Calculated properties

Task: estimate the transition-state theory on rev-vdW-DF2//r2SCAN+rVV10 (no better than guessing on published processes) result for the initial uptake of RuO4 after the inhibitor (dimethylamino)dimethyl(octyl)silane (100 Pa; a full layer wherever it stays) on bare Cu(111) versus methylated amorphous SiO2 (a model of SiOCH), with 2.8 Si-CH3 and 1.4 OH per nm² (precursor at 10 Pa) (remark: this method missed its lab check on sticking probabilities; first steps on ideal surfaces, not a film's selectivity; one patch of a glass that a learned potential made; the slab may have a lower form; this approach missed its lab check on selectivity; uptake on Cu(111) may be too high; uptake on SiOCH may be too low).
Answer: log10[uptake rate on Cu(111) / uptake rate on SiOCH] at 150 °C 11.1 and log10[uptake rate on Cu(111) / uptake rate on SiOCH] at 350 °C 10.6